{"compound": "bare Ru(0001) versus β-Si3N4(0001) with 6.0 OH and 6.0 NH per nm²", "system": "initial uptake of tricarbonyl(trimethylenemethane)ruthenium after the inhibitor 3-hexyne (100 Pa; a full layer wherever it stays), precursor at 10 Pa", "method": "transition-state theory on rev-vdW-DF2//r²SCAN+rVV10 (no better than guessing on published processes)", "remark": "this method missed its lab check on sticking probabilities; first steps on ideal surfaces, not a film's selectivity; the slab has a lower form; this approach missed its lab check on selectivity; uptake on Ru(0001) is rough; uptake on hydroxylated Si3N4 may be too low", "log₁₀(r(Ru(0001))/r(hydroxylated Si3N4)), T = 150 °C": -10.0}